Simulation summary

crystal, space group, case, method, remark, result
BaScCuSe3, P21/m, "Br substituting for Se (next to 1 Cu and 2 Sc), 1 in 12", HSE06, doubtful, total magnetic moment per cell 0.500 μ_B; largest local magnetic moment (spin contribution) 0.106 μ_B
In5Ga3Se8, P3m1, "Zn substituting for In (site 5 of 5), 1 in 15", HSE06+D3(BJ), doubtful, total magnetic moment per cell 0.500 μ_B; largest local magnetic moment (spin contribution) 0.082 μ_B
Ga2Se2Te, I41md, "Hg substituting for Ga, 1 in 16", r²SCAN, "doubtful: the moment doesn't fit the electron count, so bands are partly filled on this k-mesh", total magnetic moment per cell 0.731 μ_B; largest local magnetic moment (spin contribution) 0.147 μ_B
kusachiite (Bi2CuO4), -, "selenium substituting for oxygen, 1 in 16", LDA, not the ground state, total magnetic moment per cell 0.000 μ_B; largest local magnetic moment (spin contribution) 0.000 μ_B
AlB4N5, I-4, "lead substituting for aluminum, 1 in 4", r²SCAN, -, total magnetic moment per cell 1 μ_B; largest local magnetic moment (spin contribution) 0.178 μ_B
RbHg2InTe4, I222, "neutral mercury antisite on the indium site, 32-atom cell", LDA, "doubtful: the moment doesn't fit the electron count, so bands are partly filled on this k-mesh", total magnetic moment per cell 0.899 μ_B; largest local magnetic moment (spin contribution) 0.155 μ_B
Mg2Cd4SeTe5, P3m1, "iodine substituting for tellurium (site 1 of 5), 1 in 15", PBEsol+D3, "doubtful: the moment doesn't fit the electron count, so bands are partly filled on this k-mesh", total magnetic moment per cell 0.543 μ_B; largest local magnetic moment (spin contribution) 0.060 μ_B
rhombohedral perovskite LaCuO3, -, "cobalt substituting for copper, 1 in 8", HSE12, -, total magnetic moment per cell 2 μ_B; largest local magnetic moment (spin contribution) 3.089 μ_B
Sr2HgO2Br2, C2/m, "In substituting for Hg, 1 in 4", vdW-DF2, -, total magnetic moment per cell 0.958 μ_B; largest local magnetic moment (spin contribution) 0.243 μ_B
Sr2CoTaO6, Fm-3m, "iridium substituting for cobalt, 1 in 4", AM05+U, "doubtful: the moment doesn't fit the electron count, so bands are partly filled on this k-mesh", total magnetic moment per cell 11.31 μ_B; largest local magnetic moment (spin contribution) 3.000 μ_B
wurtzite BeO, -, "antimony substituting for beryllium, 1 in 24", PBEsol, -, total magnetic moment per cell 0.999 μ_B; largest local magnetic moment (spin contribution) 0.279 μ_B
lithium niobate-type MgTiO3, -, "gold substituting for titanium, 1 in 8", LAK, -, total magnetic moment per cell 1 μ_B; largest local magnetic moment (spin contribution) 0.417 μ_B
LiSc2NbO6, R3, "neutral Sc vacancy (site 2 of 2), 40-atom cell", r²SCAN, -, total magnetic moment per cell 1 μ_B; largest local magnetic moment (spin contribution) 0.765 μ_B
keatite (SiO2), P4_32_12, "arsenic substituting for silicon (site 1 of 2), 1 in 12", SCAN, -, total magnetic moment per cell 1 μ_B; largest local magnetic moment (spin contribution) 0.234 μ_B
In3AlP3As, Pmm2, "neutral aluminum vacancy defect, 32-atom cell", PBEsol, "doubtful: the moment doesn't fit the electron count, so bands are partly filled on this k-mesh", total magnetic moment per cell 0.735 μ_B; largest local magnetic moment (spin contribution) 0.098 μ_B
BaMg2Sb2, C2/c, "tellurium substituting for antimony, 1 in 16", HSE06, doubtful, total magnetic moment per cell 1 μ_B